Crystal; Space group; Functional; Remark; Highest zone-center phonon [cm-1]
Ba6SSe3Te2; C2/m; r2SCAN; without LO-TO splitting; 165